DFT results

According to r2SCAN, cubic Ca3Cu6Ga2 intermetallic [#229] has an electron occupation of the 3d subshell per copper atom of 9.8, a barycentre of the filled part of the Cu 3d band referenced to the Fermi energy of -3.19 eV, an electron occupation of the 4s subshell per gallium atom of 1.5, a barycentre of the filled part of the Ga 4s band referenced to the Fermi energy of -6.69 eV, an electron occupation of the 4p subshell per gallium atom of 3.2 and a barycentre of the filled part of the Ga 4p band referenced to the Fermi energy of -2.61 eV.
According to r2SCAN, tetragonal Cu3AlS4 (copper aluminum sulfide) [#121] has a volume of 18 Å³ per atom.
At the r2SCAN shifted to the HSE06 gap level, ZnH2C4O4 [C2/c] shows a n(589 nm) at 52° from c of 1.59, a real part of the refractive index for E ∥ b at 589 nm of 1.67 and a real part of the refractive index at 589 nm with the electric field 38° off the a axis of 1.93.
According to r2SCAN, orthorhombic Ca3Mg2Al intermetallic [#65] has an average Bader charge of Ca of 1.23 e, an average Bader charge of Mg of -0.84 e and an average Bader charge of Al of -2.00 e.
According to r2SCAN, cubic double perovskite Ba2ZnUO6 has a ratio of bulk to shear moduli (K/G) of 2.43, a longitudinal speed of sound of 5.01 km s⁻¹, a shear-wave speed c_s of 2.58 km s⁻¹, a v_m of 2.89 km s⁻¹, a Debye temperature T_D of 351 K and a κ_min of 0.94 W m⁻¹ K⁻¹.
At the HSE06 level, NaP2 [C2/m] shows a calculated band-gap energy of 1.4 eV.
According to r2SCAN with spin–orbit coupling, orthorhombic BaCd2Ti2O7 (barium cadmium titanium oxide) [#44] has an energy separation of the spin-split valence bands of 7 meV and a conduction-electron spin splitting of 0.00 meV.
At the r2SCAN level, CaYIr2Ge4 [Immm] shows an electronic density of states N(E_F) with SO coupling of 0.31 per eV per atom.
At the r2SCAN level, tetragonal Ca5TeSe4 [#87] shows a band gap E_g neglecting spin-orbit coupling (r2SCAN) of 2.33 eV.
According to r2SCAN, Ca3Au4Sb2 [C2/m] has an electron occupation of the 5d subshell per gold atom of 9.8, a barycentre of the filled part of the Au 5d band referenced to the Fermi energy of -4.39 eV, an electron occupation of the 5s subshell per antimony atom of 1.8, a barycentre of the filled part of the Sb 5s band referenced to the Fermi energy of -9.39 eV, an electron occupation of the 5p subshell per antimony atom of 4.4 and a barycentre of the filled part of the Sb 5p band referenced to the Fermi energy of -2.56 eV.
According to r2SCAN+rVV10 shifted to the HSE06 gap, monoclinic C5H12ClNO [#14] has a long-wavelength refractive index of 1.62, an electronic contribution to the dielectric constant of 2.62, a refractive index at a wavelength of 589 nm of 1.63, a birefringence in the long-wavelength limit of 0.057, a birefringence value (Δn) at λ = 589 nm of 0.061 and an Abbe value of 63.
According to r2SCAN+rVV10, Cs3UPu2Se6 [C2/m] has a ⟨V_Bader⟩(Cs) of 38.0 Å3, a ⟨V_Bader⟩(U) of 22.7 Å3, a ⟨V_Bader⟩(Pu) of 22.4 Å3 and a ⟨V_Bader⟩(Se) of 37.3 Å3.
According to r2SCAN, orthorhombic NbWMo2B4 (niobium tungsten molybdenum boride) [#38] has a ⟨V_Bader⟩(Nb) of 11.7 Å3, a ⟨V_Bader⟩(W) of 13.4 Å3, a ⟨V_Bader⟩(Mo) of 12.9 Å3 and a ⟨V_Bader⟩(B) of 8.4 Å3.
At the r2SCAN level, orthorhombic SrIrPtAl5 intermetallic [#44] shows a distance between the nearest iridium and aluminum atoms of 2.36 Å, a distance between the nearest platinum and aluminum atoms of 2.38 Å and a distance between the nearest strontium and platinum atoms of 3.36 Å.
At the r2SCAN+U level, triclinic Na2CrCl2F2 [#2] shows a m_e* (DOS) of 3.9 mₑ, an effective density of states in the conduction band at 300 K of 1.9e+20 per cm³, a spacing of the two lowest conduction bands in the spin channel of the CBM of 1.01 eV, a m_h of 7.1 mₑ, a density-of-states mass m_d* for holes of 14 mₑ and a 300 K effective density of valence-band states N_V of 1.3e+21 per cm³.
According to r2SCAN+rVV10, Y8AsTe4Se3 [R-3m] has an yttrium 4d density of states at the Fermi energy per eV per yttrium atom of 0.61, an arsenic 4s density of states at the Fermi energy per eV per arsenic atom of 0.006, an arsenic 4p density of states at the Fermi energy per eV per arsenic atom of 0.047, a tellurium 5s density of states at the Fermi energy per eV per tellurium atom of 0.004, a tellurium 5p density of states at the Fermi energy per eV per tellurium atom of 0.073 and a selenium 4p density of states at the Fermi energy per eV per selenium atom of 0.040.
According to r2SCAN, Nb2FeCo9 [P4/mmm] has a real part of the relative permittivity at 633 nm of -0.95 and an imaginary dielectric function ε_2(633 nm) of 43.
At the r2SCAN+rVV10 level, orthorhombic BaHgSe2 (barium mercury selenide) [#26] shows a K_0 of 37 GPa.
According to HSE06, tetragonal MgHgSn2As4 (magnesium mercury tin arsenide) [#82] has a calculated band-gap energy of 0.5 eV.
At the r2SCAN level, hexagonal La2Cu2SnSi (lanthanum copper tin silicide) [#187] shows a volume of 23 Å³ per atom.
At the r2SCAN level, orthorhombic Sr5ZnIn2 intermetallic [#55] shows a K_0 of 23 GPa.
According to r2SCAN+rVV10, triclinic C18H12N2O4 [#2] has a single-crystal elastic constant C45 of -0.3 GPa, a single-crystal elastic constant C46 of 0.8 GPa and a single-crystal elastic constant C56 of 1.5 GPa.
According to r2SCAN, Zr2Co3Ga [P63/mmc] has a modulus of rigidity (G) of 72.5 GPa, an E of 186 GPa, a Poisson coefficient of 0.28, a ρ of 8.08 g/cm^3, a bulk modulus of 142 GPa and a universal anisotropy of 0.57.
According to r2SCAN, SrPdGa2Si [Imm2] has a single-crystal elastic constant C44 of 41.4 GPa, a single-crystal elastic constant C55 of 38.5 GPa and a single-crystal elastic constant C66 of 31.8 GPa.